1. bixbyite yttria, nitrogen-vacancy pair (N_O–v_Y), charge 0, spin 1, on the Y site with 6 O at a mean 2.28 Å, about C1 symmetry, nucleus: O with 4 Y at 2.29 to 2.31 Å, 3.06 Å from the atom with the most spin: PBEsol on HSE06 geometries isotropic ¹⁷O hyperfine constant A_iso -1.81 MHz, axial component of the ¹⁷O hyperfine tensor, (A∥ − A_iso)/2 -1.54 MHz, ¹⁷O quadrupole coupling constant 0.93 MHz, site spin magnetisation (Voronoi-cell integration) 0.019 electrons
2. HfSiO4 (space group I41/amd), P on Si's site next to P on Si's site, charge +1, spin 1/2, about C1 symmetry, nucleus: O with 1 P at 1.61 Å and 2 Hf at 2.23 to 2.28 Å, 1.61 Å from the atom with the most spin: hybrid DFT (HSE06) (remark: this charge is never the stable one) isotropic ¹⁷O hyperfine constant A_iso -16.5 MHz, axial component of the ¹⁷O hyperfine tensor, (A∥ − A_iso)/2 -3.94 MHz, ¹⁷O quadrupole coupling constant -5.93 MHz, EFG asymmetry parameter η 0.40, site spin magnetisation (Voronoi-cell integration) 0.023 electrons, site-projected net spin of s character (PAW sphere) 0.002 electrons
3. m-hafnia, indium-lithium pair (In_Hf–Liᵢ), charge +1, spin 1/2, about C1 symmetry, nucleus: O with 3 Hf at 2.13 to 2.16 Å and 1 O at 2.33 Å, with the most spin: PBEsol on HSE06 geometries isotropic ¹⁷O hyperfine constant A_iso -28.6 MHz, axial component of the ¹⁷O hyperfine tensor, (A∥ − A_iso)/2 -57.5 MHz, ¹⁷O quadrupole coupling constant -5.65 MHz, site spin magnetisation (Voronoi-cell integration) 0.373 electrons
4. alpha-aluminum oxide (space group R-3c, rhombohedral), substitutional palladium impurity at the aluminum site, charge -2, spin 1/2, about C1 symmetry, nucleus: O with 3 Al at 1.78 to 1.89 Å and 1 Pd at 2.07 Å, 2.07 Å from the atom with the most spin: DD-PBE0 on HSE06 geometries isotropic ¹⁷O hyperfine constant A_iso -41.2 MHz, axial component of the ¹⁷O hyperfine tensor, (A∥ − A_iso)/2 -11.1 MHz, ¹⁷O quadrupole coupling constant 1.59 MHz, site spin magnetisation (Voronoi-cell integration) 0.061 electrons
5. monoclinic zirconium dioxide (space group P2₁/c, monoclinic), fluorine-scandium pair (F_O–Sc_Zr), charge +1, spin 1/2, on the O site with 3 Zr at a mean 2.09 Å, about C1 symmetry, nucleus: O with 3 Zr at 2.04 to 2.22 Å, 2.69 Å from the atom with the most spin: r²SCAN on HSE06 geometries (remark: in a test radical the isotropic part was over 25% off the all-electron value) isotropic ¹⁷O hyperfine constant A_iso -15.5 MHz, axial component of the ¹⁷O hyperfine tensor, (A∥ − A_iso)/2 -14.3 MHz
6. zinc(II) oxide (ZnO), substitutional technetium impurity at the zinc site, charge +2, spin 1/2, about Cs symmetry, nucleus: O with 3 Zn at 2.02 Å and 1 Tc at 2.09 Å, 2.09 Å from the atom with the most spin: hybrid DFT (HSE06) (remark: the ground state is unsure; rough, as it's sensitive to the k-mesh) isotropic ¹⁷O hyperfine constant A_iso -0.40 MHz, axial component of the ¹⁷O hyperfine tensor, (A∥ − A_iso)/2 -5.69 MHz
7. α-quartz silicon dioxide (space group P3₂21, trigonal), hafnium-nitrogen pair (Hf_Si–N_O), charge +2, spin 1/2, about C1 symmetry, nucleus: O with 1 Si at 1.63 Å and 1 Hf at 1.91 Å, 2.74 Å from the atom with the most spin: PBEsol on HSE06 geometries isotropic ¹⁷O hyperfine constant A_iso -5.55 MHz, axial component of the ¹⁷O hyperfine tensor, (A∥ − A_iso)/2 -4.25 MHz, ¹⁷O quadrupole coupling constant -2.76 MHz, site spin magnetisation (Voronoi-cell integration) 0.028 electrons
8. beta-Ga2O3 (space group C2/m), Li on Ga's site next to a vacancy of O, charge +1, spin 1/2, on the Ga site with 4 O at a mean 1.84 Å and the O site with 3 Ga at a mean 1.91 Å, about C1 symmetry, nucleus: O with 1 Li at 1.87 Å and 2 Ga at 1.89 to 2.03 Å, with the most spin: r²SCAN on HSE06 geometries (remark: in a test radical the isotropic part was over 25% off the all-electron value) isotropic ¹⁷O hyperfine constant A_iso -97.9 MHz, axial component of the ¹⁷O hyperfine tensor, (A∥ − A_iso)/2 -114 MHz
9. MgO (space group Fm-3m), Na on Mg's site next to a vacancy of Mg, charge 0, spin 3/2, about Cs symmetry, nucleus: O with 6 Mg at 2.07 to 2.14 Å, 2.8 Å from the atom with the most spin: hybrid DFT (HSE06) isotropic ¹⁷O hyperfine constant A_iso -2.30 MHz, axial component of the ¹⁷O hyperfine tensor, (A∥ − A_iso)/2 -3.53 MHz, ¹⁷O quadrupole coupling constant -1.14 MHz, EFG asymmetry parameter η 0.41, site spin magnetisation (Voronoi-cell integration) 0.060 electrons, site-projected net spin of s character (PAW sphere) 0.001 electrons
10. HfZrO4 (space group Pc), Al on Hf's site next to Ti on Hf's site, polar orthorhombic phase, Hf and Zr in alternate (001) planes, charge 0, spin 1/2, about C1 symmetry, nucleus: O with 1 Ti at 1.84 Å, 1 Zr at 2.26 Å and 1 Hf at 2.37 Å, 2.77 Å from the atom with the most spin: DD-PBE0 on HSE06 geometries (remark: a lower, rearranged state exists) isotropic ¹⁷O hyperfine constant A_iso -6.64 MHz, axial component of the ¹⁷O hyperfine tensor, (A∥ − A_iso)/2 -5.91 MHz, ¹⁷O quadrupole coupling constant 1.85 MHz, site spin magnetisation (Voronoi-cell integration) 0.034 electrons